Computed values

At the r2SCAN+rVV10 level, F$_{2}$/r-SnO$_{2}$(110) (clean) (coverage 0.78 per nm², reacted: split into 2 × F (on Sn), 1 F-F bond opened) shows a d$_{min}$(F_ads-Sn_surf) of 1.92 Å.